Calculated properties

Compound, Case, Method, Result
Mg-Zr co-doped wurtzite AlN with 8.33% Mg and 8.33% Zr on the cation sites, "fully relaxed, single Al₄₀Mg₄Zr₄N₄₈ SQS", r2SCAN+rVV10, crystal volume per cation-sublattice site 21.83 Å3; c/a ratio 1.576; mean u parameter 0.3864
"layered hexagonal (held flat) GaN with Sc on 25% of the cation sites, with the dopants filling whole columns along c", "stress-free, Ga36Sc12N48 cell", r2SCAN+rVV10, crystal volume per cation-sublattice site 23.05 Å3; c/a ratio 1.335